Computed values

Crystal & Symmetry & Method & Remark & Maximum zone-center phonon frequency (no LO-TO splitting) [cm^-1] \\
\hline
Se3Sn2Zn & Immm & PET-OMat-S (machine-learned potential) & without LO-TO splitting & 141 \\